| compound | symmetry | system | method | remark | result |
|---|---|---|---|---|---|
| Ge2 Pb1 Sn1 | #26 | - | HSE06 | - | lowest optical-branch frequency at the BZ center (negative for an imaginary mode) 30.47 cm⁻¹ |
| As4 Be1 Ge2 Zn1 | #121 | - | PET-OMat-S (machine-learned potential) | - | elastic constant C44 56.06 GPa; Poisson's ratio (Voigt–Reuss–Hill average) 0.223; polycrystalline longitudinal sound velocity 4.925 km/s; polycrystalline transverse sound velocity 2.941 km/s; Debye temperature from elastic wave velocities 346.8 K |
| Mg1 S2 | #205 | -1% isotropic strain within the (001) plane | r2SCAN | without LO-TO splitting | maximum zone-center phonon frequency (no LO-TO splitting) 504 cm⁻¹ |
| lutetium orthotantalate | #13 | +2.4% axial strain along [010] at fixed cross-section | r2SCAN | - | calculated E_gap 4.7 eV |
| CdGaAlSSe3 | P1 | +1% biaxial strain in the (001) plane | HSE06 | - | calculated lowest direct bandgap 2.895 eV; strain energy 0.693 meV atom⁻¹; average in-plane normal stress (+ tensile, − compressive) 0.430 GPa |
| Hg6 Mg1 Te7 | #160 | - | r2SCAN | without LO-TO splitting | maximum zone-center phonon frequency (no LO-TO splitting) 255 cm⁻¹ |
| C2 Ca1 Cu2 | #70 | in the CaRu2C2 lattice | HSE06 | - | density of states within about 0.2 eV of the Fermi energy 0.426 states/eV per atom |
| Mg1 Pb2 S1 Se2 | #44 | +1.5% axial strain along [100] at fixed cross-section | PBEsol | doubtful | mean clamped-ion dielectric constant 13.62; long-wavelength index of refraction (isotropic average) 3.691 |